Calculated properties

compound	symmetry	case	method	remark	result
SiC	P63mc	interstitial O at the C core of the Frank partial of vacancy type, 4H polytype, Burgers vector 1/4[0001], line along ⟨11-20⟩, fault plane (0001), lowest core structure found, one defect per 12.3 Å of line	r2SCAN	this method missed its lab check in Si; the clean core has a lower form, which was corrected for	defect–dislocation binding energy at midgap E_F, q = +1 at the core and q = 0 in the bulk, positive for attraction 4.24 eV; dislocation binding energy of the defect with charge 0, positive if attractive 4.27 eV
Si	Fd-3m	interstitial Ru at the 90° Shockley partial, Burgers vector 1/6⟨112⟩, line along ⟨110⟩, glide plane (111), core structure: glide set, with the single-period reconstruction, one defect per 15.4 Å of line	HSE06 on r2SCAN geometries	the same calculation in r2SCAN missed its lab check	defect–dislocation interaction energy, attraction counted as positive, Fermi energy 0.1 eV above the valence band edge 1.12 eV; defect–dislocation interaction energy, attraction counted as positive, Fermi energy 0.98 eV above the valence band edge 1.14 eV
hexagonal gallium nitride (GaN)	P63mc	O interstitial at a perfect basal screw dislocation, Burgers vector 1/3⟨11-20⟩, line along ⟨11-20⟩, core structure: shuffle set, in the middle of a six-membered ring, one defect per 12.7 Å of line	HSE06 on r2SCAN geometries	the same calculation in r2SCAN missed its lab check in Si; the core shifts or is rebuilt, so it depends on the defects' spacing	defect–dislocation interaction energy, attraction counted as positive, Fermi energy 0.16 eV above the valence band edge 2.54 eV; defect–dislocation interaction energy, attraction counted as positive, Fermi energy 2.98 eV above the valence band edge 3.47 eV
cubic germanium (Ge)	Fd-3m	germanium vacancy at the 90° Shockley partial dislocation core, Burgers vector 1/6⟨112⟩, line along ⟨110⟩, glide plane (111), core structure: glide set, with the single-period reconstruction, one defect per 16.1 Å of line	HSE06 on r2SCAN geometries	the same calculation in r2SCAN missed its lab check in Si; an electronic state is unsure; may include the metastable core's own relaxation	defect–dislocation binding energy at midgap E_F, q = -1 at the core and q = -2 in the bulk, positive for attraction 2.05 eV; dislocation binding energy of the defect with charge 0, positive if attractive 2.22 eV; dislocation binding energy of the defect with charge -1, positive if attractive 2.09 eV